- monoclinic MoO$_2$ (molybdenum dioxide) (Pm): GGA-PBEsol net magnetic moment μ 0.00 μ_B/atom